Simulation summary

1. amorphous mixed oxide of indium, gallium and zinc in the atomic proportions 3:2:1, O atom (bonded to 2 Ga and 1 Zn; 2.77 Å from the defect) at interstitial H (charge -1; as H on metal; nearest metals In at 1.7 Å, Zn at 2.8 Å, In at 3.1 Å, Ga at 3.2 Å and Ga at 3.2 Å): r2SCAN (remark: such values missed their lab check; a learned potential made the glass; usually not the lowest form at this charge) ¹⁷O NMR quadrupolar coupling parameter C_Q 4.20 MHz, asymmetry η_Q of the quadrupole coupling tensor 0.21
2. amorphous In-Ga-Zn oxide (In:Ga:Zn = 1:3:6), O atom (bonded to 3 Ga; 2.82 Å from the defect) at interstitial H (charge -1; as H on metal; nearest metals Ga at 1.6 Å, Ga at 2.3 Å, Zn at 2.6 Å, Zn at 3.1 Å and Zn at 3.3 Å): HSE06 on r2SCAN geometries (remark: such values missed their lab check; a learned potential made the glass; usually not the lowest form at this charge) ¹⁷O NMR quadrupolar coupling parameter C_Q 5.67 MHz
3. a-In-Zn-O (cation ratio In:Zn = 5:1), O atom (bonded to 3 In and 1 Zn; 3.20 Å from the defect) at interstitial H (charge +1; as a hydroxyl; nearest metals Zn at 2.2 Å, In at 2.5 Å, In at 2.5 Å, Zn at 2.7 Å and In at 2.8 Å): HSE06 on r2SCAN geometries (remark: such values missed their lab check; a learned potential made the glass) ¹⁷O NMR quadrupolar coupling parameter C_Q -1.83 MHz
4. a-Ga-Zn-O (cation ratio Ga:Zn = 1:2), O atom (bonded to 1 Ga and 2 Zn; 2.81 Å from the defect) at interstitial H (charge -1; as H on metal; nearest metals Zn at 1.7 Å, Zn at 1.7 Å, Zn at 2.6 Å, Ga at 2.6 Å and Zn at 3.4 Å): r2SCAN (remark: such values missed their lab check; a learned potential made the glass; usually not the lowest form at this charge; the sign means little, as η is near 1) ¹⁷O NMR quadrupolar coupling parameter C_Q -3.35 MHz, asymmetry η_Q of the quadrupole coupling tensor 0.96
5. amorphous mixed oxide of indium, gallium and zinc in the atomic proportions 1:1:4, O atom (bonded to 2 Ga and 2 Zn; 2.72 Å from the defect) at an O vacancy holding one H (charge +1; as H on metal; the missing O was bonded to 2 Ga and 1 Zn; nearest metals Zn at 1.9 Å, Ga at 1.9 Å, Ga at 1.9 Å, Ga at 3.2 Å and Ga at 3.4 Å): LAK on r2SCAN geometries (remark: such values missed their lab check; a learned potential made the glass) ¹⁷O NMR quadrupolar coupling parameter C_Q 3.77 MHz
6. amorphous mixed oxide of indium, gallium and zinc in the atomic proportions 2:2:1, O atom (bonded to 1 In, 1 Ga and 1 Zn; 3.15 Å from the defect) at interstitial H (charge -1; as a hydroxyl; nearest metals Ga at 2.3 Å, In at 2.5 Å, In at 2.7 Å, In at 2.9 Å and Zn at 3.2 Å): HSE06 on r2SCAN geometries (remark: such values missed their lab check; a learned potential made the glass; metals trap two of the electrons, and in HSE06 such forms are almost never as stable as charge +1) ¹⁷O NMR quadrupolar coupling parameter C_Q -6.19 MHz
7. InGaZnO4 in the amorphous phase, O atom (bonded to 3 In; 3.61 Å from the defect) at an O vacancy (charge +2; the missing O was bonded to 2 In and 1 Ga; nearest metals Ga at 2.4 Å, In at 2.5 Å, In at 2.5 Å, Ga at 3.0 Å and Zn at 3.1 Å): HSE06 on r2SCAN geometries (remark: such values missed their lab check; a learned potential made the glass) ¹⁷O NMR quadrupolar coupling parameter C_Q 5.42 MHz
8. amorphous In-Ga-Zn oxide (In:Ga:Zn = 5:1:6), O atom (neighbours Zn at 1.97 Å (which has 4 O), Zn at 2.04 Å (4 O), In at 2.13 Å (4 O), In at 2.27 Å (6 O); 2.62 Å from the defect) at an O vacancy holding one H (charge +1; as H on metal; the missing O was bonded to 1 In, 1 Ga and 1 Zn; nearest metals Ga at 1.8 Å, In at 2.0 Å, Zn at 2.8 Å, In at 3.4 Å and Zn at 3.7 Å): HSE06 on r2SCAN geometries (remark: such values missed their lab check; a learned potential made the glass) ¹⁷O NMR quadrupolar coupling parameter C_Q 2.86 MHz, asymmetry η_Q of the quadrupole coupling tensor 0.68
9. amorphous mixed oxide of indium, gallium and zinc in the atomic proportions 1:1:2, O atom (bonded to 1 Ga and 3 Zn; 3.19 Å from the defect) at interstitial H (charge -1; as a hydroxyl; nearest metals Zn at 2.4 Å, Zn at 2.5 Å, Zn at 2.6 Å, In at 2.8 Å and Zn at 3.1 Å): r2SCAN (remark: such values missed their lab check; a learned potential made the glass; it may ionize in a larger cell; metals trap two of the electrons, and in HSE06 such forms are almost never as stable as charge +1) ¹⁷O NMR quadrupolar coupling parameter C_Q 3.96 MHz, asymmetry η_Q of the quadrupole coupling tensor 0.86
10. amorphous In-Zn oxide (In:Zn = 1:2), O atom (bonded to 1 In and 3 Zn at 1.91 to 2.09 Å), defect-free, quenched sample 2: r2SCAN with semicore states (remark: such values missed their lab check; a learned potential made the glass) ¹⁷O NMR quadrupolar coupling parameter C_Q 2.38 MHz
11. a-In-Ga-O (cation ratio In:Ga = 1:2), O atom (bonded to 1 In and 2 Ga; 3.48 Å from the defect) at an O vacancy (charge 0; the missing O was bonded to 1 In and 3 Ga; nearest metals In at 1.8 Å, Ga at 1.9 Å, Ga at 2.3 Å, Ga at 2.3 Å and Ga at 3.2 Å): LAK on r2SCAN geometries (remark: such values missed their lab check; a learned potential made the glass) ¹⁷O NMR quadrupolar coupling parameter C_Q 4.21 MHz
12. a-Ga-Zn-O (cation ratio Ga:Zn = 2:1), O atom (neighbours Ga at 1.86 Å (which has 4 O), Ga at 1.90 Å (5 O), Ga at 2.04 Å (5 O); 3.81 Å from the defect) at an O vacancy (charge 0; the missing O was bonded to 3 Ga; nearest metals Ga at 1.4 Å, Ga at 1.6 Å, Ga at 2.3 Å, Zn at 3.2 Å and Ga at 3.3 Å): r2SCAN (remark: such values missed their lab check; a learned potential made the glass) ¹⁷O NMR quadrupolar coupling parameter C_Q 4.69 MHz, asymmetry η_Q of the quadrupole coupling tensor 0.41
13. In2O3 in the amorphous phase, O atom (neighbours In at 2.11 Å (which has 5 O), In at 2.26 Å (5 O), In at 2.26 Å (5 O), In at 2.62 Å (6 O); 2.75 Å from the defect) at an O vacancy (charge 0; the missing O was bonded to 3 In; nearest metals In at 1.5 Å, In at 2.0 Å, In at 2.3 Å, In at 3.4 Å and In at 3.6 Å): LAK on r2SCAN geometries (remark: such values missed their lab check; a learned potential made the glass; it may ionize in a larger cell) ¹⁷O NMR quadrupolar coupling parameter C_Q -3.64 MHz, asymmetry η_Q of the quadrupole coupling tensor 0.64
14. Ga2O3 in the amorphous phase, O atom (bonded to 3 Ga; to 2 Ga without the defect; 3.04 Å from the defect) at an O vacancy (charge 0; the missing O was bonded to 3 Ga; nearest metals Ga at 1.7 Å, Ga at 1.9 Å, Ga at 3.1 Å, Ga at 3.2 Å and Ga at 3.7 Å): LAK on r2SCAN geometries (remark: such values missed their lab check; a learned potential made the glass; includes a lasting rearrangement of the glass) ¹⁷O NMR quadrupolar coupling parameter C_Q -4.90 MHz
15. amorphous In-Ga-Zn oxide (In:Ga:Zn = 2:1:1), O atom (bonded to 2 In and 2 Zn at 1.97 to 2.17 Å), defect-free, quenched sample 7: r2SCAN with semicore states (remark: such values missed their lab check; a learned potential made the glass) ¹⁷O NMR quadrupolar coupling parameter C_Q -1.97 MHz
16. a-In-Ga-O (cation ratio In:Ga = 1:5), O atom (bonded to 3 Ga; 2.99 Å from the defect) at an O vacancy holding one H (charge -1; as H on metal; the missing O was bonded to 1 In and 2 Ga; nearest metals Ga at 1.9 Å, In at 2.0 Å, Ga at 2.4 Å, Ga at 3.4 Å and Ga at 3.6 Å): HSE06 on r2SCAN geometries (remark: such values missed their lab check; a learned potential made the glass; metals trap two of the electrons, and in HSE06 such forms are almost never as stable as charge +1) ¹⁷O NMR quadrupolar coupling parameter C_Q 5.20 MHz
17. amorphous mixed oxide of indium, gallium and zinc in the atomic proportions 3:1:1, O atom (bonded to 3 In and 1 Zn at 1.90 to 2.26 Å), pristine, quenched model 2: HSE06 on r2SCAN geometries (remark: such values missed their lab check; a learned potential made the glass) ¹⁷O NMR quadrupolar coupling parameter C_Q -1.63 MHz
18. amorphous mixed oxide of indium, gallium and zinc in the atomic proportions 5:1:3, O atom (bonded to 3 In at 2.12 to 2.18 Å), pristine, quenched model 1: LAK on r2SCAN geometries (remark: such values missed their lab check; a learned potential made the glass) ¹⁷O NMR quadrupolar coupling parameter C_Q 3.88 MHz
19. amorphous In-Ga-Zn oxide (In:Ga:Zn = 4:1:1), O atom (bonded to 3 In and 1 Ga; to 2 In and 1 Ga without the defect; 3.10 Å from the defect) at an O vacancy holding one H (charge +1; as H on metal; the missing O was bonded to 4 In; nearest metals In at 2.0 Å, In at 2.1 Å, In at 2.2 Å, In at 2.8 Å and In at 3.7 Å): r2SCAN (remark: such values missed their lab check; a learned potential made the glass) ¹⁷O NMR quadrupolar coupling parameter C_Q 2.74 MHz, asymmetry η_Q of the quadrupole coupling tensor 0.86
20. a-In-Ga-O (cation ratio In:Ga = 3:1), O atom (bonded to 4 Ga; 3.27 Å from the defect) at an O vacancy (charge +2; the missing O was bonded to 3 In and 1 Ga; nearest metals In at 2.2 Å, Ga at 2.3 Å, In at 2.3 Å, In at 2.8 Å and Ga at 3.1 Å): HSE06 on r2SCAN geometries (remark: such values missed their lab check; a learned potential made the glass) ¹⁷O NMR quadrupolar coupling parameter C_Q -1.77 MHz
21. amorphous In-Ga-Zn oxide (In:Ga:Zn = 4:2:3), O atom (bonded to 3 In and 1 Zn; 3.43 Å from the defect) at interstitial H (charge -1; as a hydroxyl; nearest metals Ga at 2.4 Å, Zn at 2.5 Å, Ga at 2.8 Å, Ga at 2.9 Å and In at 3.0 Å): LAK on r2SCAN geometries (remark: such values missed their lab check; a learned potential made the glass; it may ionize in a larger cell; metals trap two of the electrons, and in HSE06 such forms are almost never as stable as charge +1; includes a lasting rearrangement of the glass) ¹⁷O NMR quadrupolar coupling parameter C_Q 1.89 MHz
22. amorphous mixed oxide of indium, gallium and zinc in the atomic proportions 1:2:1, O atom (bonded to 2 Ga and 1 Zn; 3.87 Å from the defect) at interstitial H (charge -1; as a hydroxyl; nearest metals In at 2.6 Å, Ga at 2.6 Å, In at 2.6 Å, Ga at 2.9 Å and Ga at 3.3 Å): HSE06 on r2SCAN geometries (remark: such values missed their lab check; a learned potential made the glass; metals trap two of the electrons, and in HSE06 such forms are almost never as stable as charge +1; includes a lasting rearrangement of the glass; the sign means little, as η is near 1) ¹⁷O NMR quadrupolar coupling parameter C_Q 3.94 MHz
23. amorphous mixed oxide of indium, gallium and zinc in the atomic proportions 2:1:2, O atom (bonded to 2 In, 1 Ga and 1 Zn; 2.62 Å from the defect) at interstitial H (charge -1; as H on metal; nearest metals Zn at 1.6 Å, Ga at 1.8 Å, In at 3.0 Å, Zn at 3.5 Å and In at 3.5 Å): HSE06 on r2SCAN geometries (remark: such values missed their lab check; a learned potential made the glass; usually not the lowest form at this charge; includes a lasting rearrangement of the glass) ¹⁷O NMR quadrupolar coupling parameter C_Q 2.45 MHz
24. a-In-Ga-O (cation ratio In:Ga = 1:1), O atom (bonded to 3 In and 1 Ga at 1.84 to 2.23 Å), pristine, quenched model 3: LAK on r2SCAN geometries (remark: such values missed their lab check; a learned potential made the glass) ¹⁷O NMR quadrupolar coupling parameter C_Q -2.40 MHz
25. amorphous mixed oxide of indium, gallium and zinc in the atomic proportions 3:1:2, O atom (bonded to 2 In and 1 Ga; 3.99 Å from the defect) at an O vacancy (charge 0; the missing O was bonded to 3 In and 1 Zn; nearest metals Zn at 1.6 Å, In at 1.9 Å, In at 2.5 Å, In at 2.9 Å and In at 3.1 Å): r2SCAN (remark: such values missed their lab check; a learned potential made the glass; it may ionize in a larger cell) ¹⁷O NMR quadrupolar coupling parameter C_Q 5.54 MHz, asymmetry η_Q of the quadrupole coupling tensor 0.14
26. a-In-Zn-O (cation ratio In:Zn = 1:5), O atom (bonded to 1 In and 2 Zn; 3.24 Å from the defect) at an O vacancy holding two H (charge 0; as two H on metals; the missing O was bonded to 3 In; nearest metals In at 2.0 Å, In at 2.3 Å, In at 2.8 Å, Zn at 3.5 Å and Zn at 3.6 Å): r2SCAN (remark: such values missed their lab check; a learned potential made the glass) ¹⁷O NMR quadrupolar coupling parameter C_Q 3.71 MHz, asymmetry η_Q of the quadrupole coupling tensor 0.46